Simulation summary

compound & space group & functional & solar absorptance at zero transmittance [%] & T_lum (film thickness 10 nm) [%] & spectral extent of optical hyperbolicity [eV] & mean interband ε″ (800–2500 nm) \\
\hline
InSbZn & Pnma & r2SCAN+rVV10 & 32 & 6 & 0.00 & 46 \\